Hf$_3$PdNiAuAl$_3$ (space group P3, trigonal), neutral H$_{i}$, 27-atom supercell; r²SCAN+SOC; electronic DOS in a window of about ±0.4 eV centered on the Fermi energy: 0.435 states/eV per atom
hP16-WB$_3$, C$_{B}$, site fraction 1/36; GGA-PBEsol; electronic DOS in a window of about ±0.4 eV centered on the Fermi energy: 0.124 states/eV per atom
CoNi$_4$Cu$_3$ (space group P2/m, monoclinic), neutral V$_{Cu}$ (next to 2 Co, 3 Cu and 7 Ni), 32-atom supercell; HSE; electronic DOS in a window of about ±0.4 eV centered on the Fermi energy: 0.228 states/eV per atom; maximum local spin moment: 2.196 μ_B
TiMoS$_2$Te$_2$ (space group P-6m2, hexagonal); r²SCAN+D3(BJ); electronic DOS in a window of about ±0.4 eV centered on the Fermi energy: 0.591 states/eV per atom; electron spin polarization in an energy window around E$_F$: 10.32 %; maximum local spin moment: 0.130 μ_B